- NbV₃Ni₈ (Immm), -0.5% equibiaxial strain in (001): CHGNet 0.3.0 (machine-learned potential) lowest Γ-point phonon frequency excluding acoustic modes (imaginary reported as negative) -79.59 cm-1
- LaPdAl (P-6m2): MACE-MPA-0 (machine-learned potential) lowest Γ-point phonon frequency excluding acoustic modes (imaginary reported as negative) 86.31 cm-1
- Rb₄SSe (P4/mmm), -1% equibiaxial strain in (001): GAM lowest Γ-point phonon frequency excluding acoustic modes (imaginary reported as negative) 52.54 cm-1, mean electronic dielectric constant ε∞ 3.277, n∞ (orientational average) 1.810, linear birefringence (e-ray index minus o-ray index) 0.002
- Ga2BNSb2 (Imm2): PET-MAD-S 1.6 (machine-learned potential) lowest Γ-point phonon frequency excluding acoustic modes (imaginary reported as negative) 64.56 cm-1